Computed values

Task: estimate the r2SCAN meta-GGA result for the Mössbauer hyperfine parameters of 119Sn in tetragonal Ca-Pt-Sn compound CaPt2Sn2 in #129.
Answer: average isomer shift relative to CaSnO3 or SnO2 1.62 mm/s